compound	symmetry	system	theory	result
CuAg7	Fm-3m	-	EAM (force field)	volume 16.5 Å^3/atom
WMo2	P-1	at 15 GPa	optPBE-vdW	electronic DOS in a window of about ±0.2 eV centered on the Fermi energy 0.584 states/eV per atom